r2SCAN+rVV10 gives initially clean anatase TiO2(001) after adsorption of 1.6 HBr/nm² (surface area of 1.28 nm² per cell) (remark: a rebuilt layer, which a real surface needn't reach; the starting surface has a lower form) a VBM of the upper half of the slab vs. vacuum of -7.74 eV and a LUMO level of the upper half of the slab relative to vacuum of -5.41 eV.
HSE06//r2SCAN+rVV10 predicts that Ge(111), with one H on each top Ge atom, after replacing 7.2 H per nm² by Cl (1.25 nm² cell) (remark: r2SCAN+rVV10 missed its lab check on level shifts) has a VBM of the upper half of the slab vs. vacuum of -6.39 eV and a LUMO level of the upper half of the slab relative to vacuum of -5.30 eV.